When gaseous GeClI3⁻ (doublet, anion of: chlorotriiodogermane) is calculated with ωB97X-D3(BJ), the Ge–Cl separation is 2.215 angstrom, the minimum Ge–I distance between central atom and ligand is 2.659 angstrom, the maximum Ge–I distance (central atom to ligand) is 2.670 angstrom, the min ∠Cl-Ge-I is 101 °, the max. bond angle Cl-Ge-I is 102 ° and the narrowest I–Ge–I angle is 115 °.
When the reaction [CH3S]* + Ru(tmm)(CO)3 → [CH3S]Ru(tmm)(CO)2* + CO (Ru(tmm)(CO)3 = tricarbonyl(trimethylenemethane)ruthenium) at a full inhibitor layer of methanethiol (bound by MeSH → CH3S* + ½ H2; 6.2 per nm²) on clean TiN(100) (in-plane cell area 1.78 nm²) is calculated with optB88-vdW//r2SCAN+rVV10 (remark: not checked against measurements), the ΔE_rxn (separated reactants → separated products) is 0.96 eV.